| Formula | Symmetry | Functional | Remark | Energy of mixing from BaSr3O4 and BaCa3O4 in the Cmmm structure [meV/atom] |
|---|---|---|---|---|
| BaSrCa2O4 | Cmmm | PBEsol+D3(BJ) | doubtful: the cell and its end members may not have kept one structure | 53.04 |